compound; system; theory; remark; change in adsorption energy from the clean surface (positive if weaker) [eV]
CH3CH2OH(ad) on a Ru(0001) slab preloaded with 2.5 acac ligands per nm²; 1.59 nm² cell, acac: acetylacetonate; rev-vdW-DF2; "this method missed its lab check on clean surfaces; the clean surface's cell may differ in width"; -0.05
HCOOH(ads) on Cl-precovered Ir(111) with an Cl areal density of 7.8 × 10^14 cm⁻²; slab area 1.03 × 10⁻¹⁴ cm² per cell; RPBE//rev-vdW-DF2; "the same calculation in rev-vdW-DF2 missed its lab check on clean surfaces; the search may have missed a lower arrangement of the layer; it binds differently on the clean surface"; 0.11